Computed values

BaGa2Si2O8 [C2/c], Si vacancy, site 8f at 0.08 0.36 0.52, in the growth that favours it most / r2SCAN with HSE06 band edges (remark: further charges may be stable) / formation energy with Fermi level at valence band top (charge +2) 2.29 eV / formation energy with Fermi level at valence band top (charge +1) 3.70 eV / formation energy with Fermi level at valence band top (charge 0) 6.00 eV / formation energy with Fermi level at valence band top (charge -1) 9.47 eV / formation energy with Fermi level at valence band top (charge -2) 12.23 eV / formation energy with Fermi level at valence band top (charge -3) 16.70 eV